Simulation summary

amorphous InGaZnO4 with a low mass density of 5.24 g cm⁻³, O atom (bonded to 2 In and 2 Zn; 3.50 Å from the defect) at an O vacancy holding one H (charge +1; as H on metal; the missing O was bonded to 2 In, 1 Ga and 1 Zn; nearest metals Ga at 1.8 Å, Zn at 2.0 Å, In at 2.5 Å, In at 3.1 Å and In at 3.7 Å) by r²SCAN (remark: such values missed their lab check; a learned potential made the glass; the sign means little, as η is near 1) => NQCC C_Q for ¹⁷O -1.19 MHz, quadrupolar asymmetry parameter ηQ 0.98
amorphous In-Ga-Zn oxide (In:Ga:Zn = 10:1:1), O atom (bonded to 3 In and 1 Zn; 3.72 Å from the defect) at interstitial H (charge +1; as a hydroxyl; nearest metals Ga at 2.4 Å, In at 2.6 Å, In at 2.9 Å, In at 3.1 Å and In at 3.3 Å) by HSE06 on r2SCAN geometries (remark: such values missed their lab check; a learned potential made the glass; includes a lasting rearrangement of the glass) => NQCC C_Q for ¹⁷O 1.72 MHz
a-InGaZnO (In:Ga:Zn = 1:1:4), O atom (neighbours Ga at 1.86 Å (which has 4 O), Zn at 1.93 Å (4 O), In at 2.28 Å (5 O), In at 2.63 Å (4 O); 2.73 Å from the defect) at an O vacancy (charge 0; the missing O was bonded to 2 In and 2 Zn; nearest metals In at 1.8 Å, In at 2.2 Å, Zn at 2.4 Å, Zn at 3.0 Å and Zn at 3.4 Å) by r²SCAN (remark: such values missed their lab check; a learned potential made the glass; it may ionize in a larger cell) => NQCC C_Q for ¹⁷O 3.72 MHz, quadrupolar asymmetry parameter ηQ 0.77
a-InGaZnO (In:Ga:Zn = 1:3:6), O atom (bonded to 1 In and 2 Zn; 3.14 Å from the defect) at an O vacancy (charge +2; the missing O was bonded to 1 In, 2 Ga and 1 Zn; nearest metals Zn at 2.3 Å, In at 2.6 Å, Ga at 2.8 Å, Ga at 2.9 Å and Ga at 3.1 Å) by LAK on r2SCAN geometries (remark: such values missed their lab check; a learned potential made the glass) => NQCC C_Q for ¹⁷O 3.96 MHz
amorphous In-Ga-Zn oxide (In:Ga:Zn = 4:2:3), O atom (bonded to 3 In and 1 Zn; 3.85 Å from the defect) at interstitial H (charge +1; as a hydroxyl; nearest metals Zn at 2.3 Å, In at 2.6 Å, In at 2.6 Å, Zn at 2.6 Å and In at 3.0 Å) by HSE06 on r2SCAN geometries (remark: such values missed their lab check; a learned potential made the glass; the structure isn't a minimum in HSE06; includes a lasting rearrangement of the glass) => NQCC C_Q for ¹⁷O -2.19 MHz
a-InGaZnO (In:Ga:Zn = 1:2:1), O atom (bonded to 1 In and 2 Ga; 3.03 Å from the defect) at an O vacancy holding one H (charge +1; as H on metal; the missing O was bonded to 1 In and 2 Ga; nearest metals Ga at 1.8 Å, In at 1.9 Å, Ga at 2.2 Å, Ga at 3.6 Å and Ga at 3.7 Å) by LAK on r2SCAN geometries (remark: such values missed their lab check; a learned potential made the glass; includes a lasting rearrangement of the glass) => NQCC C_Q for ¹⁷O 4.75 MHz
In-Ga-O in the amorphous phase (In:Ga at. ratio 3:1), O atom (bonded to 3 In at 2.05 to 2.14 Å), defect-free, melt-quenched sample 2 by r²SCAN (remark: such values missed their lab check; a learned potential made the glass) => NQCC C_Q for ¹⁷O 4.89 MHz, quadrupolar asymmetry parameter ηQ 0.46
In-Zn-O in the amorphous phase (In:Zn at. ratio 5:1), O atom (bonded to 3 In and 1 Zn; 3.10 Å from the defect) at an O vacancy (charge +2; the missing O was bonded to 4 In; nearest metals In at 2.1 Å, In at 2.2 Å, In at 2.3 Å, In at 2.3 Å and In at 3.4 Å) by LAK on r2SCAN geometries (remark: such values missed their lab check; a learned potential made the glass; includes a lasting rearrangement of the glass) => NQCC C_Q for ¹⁷O 5.51 MHz